{"formula": "Mo2WSnO8", "sg": "Cm", "xc": "r2SCAN", "density ρ [g cm⁻³]": 7.61, "energy relative to competing phases [meV/atom]": 22, "cohesion energy [eV per atom]": 5.81}
{"formula": "AlCd2KTe4", "sg": "I-42m", "xc": "a fit to the RPA's screening (on r²SCAN's bands)", "screening wave vector [Å⁻¹]": 1.12}